DFT (PBE) gives monoclinic BaPO3 (space group P2_1/c) (+1.5% axial strain in the [100] direction) a computed minimum direct energy gap of 5.254 eV.

HSEsol predicts that trigonal Al3P2As (space group P3m1) has a computed minimum direct energy gap of 3.201 eV.

HSE06@PBE predicts that monoclinic SnGe2O6 (space group C2) (keeping the SnSi2O6 lattice) has a computed minimum direct energy gap of 4.454 eV.

HSE06@PBE gives cubic ZnS (-1.2% equibiaxial strain in (001)) a computed minimum direct energy gap of 3.165 eV. In experiments on unstrained ZnS (sphalerite, F-43m), the band gap is 3.6 eV.

hybrid DFT (HSE06) predicts that tetragonal rutile SnO2 (+0.75% axial strain in the [100] direction) has a computed minimum direct energy gap of 2.824 eV. In experiments on unstrained SnO2 (P42/mnm), the band gap is 3.5 eV (approximate).

hybrid DFT (HSE06) predicts that half-Heusler HfNiSi (-1.5% equibiaxial strain in (001)) has a computed minimum direct energy gap of 1.507 eV.

DFT (PBEsol) predicts that K2S (space group P63/mmc) has a computed minimum direct energy gap of 2.220 eV.

GW (G₀W₀@PBE) predicts that trigonal ordered Ge0.4Si0.6C (space group P3m1) (+3% equibiaxial strain in (0001)) has a computed minimum direct energy gap of 3.996 eV.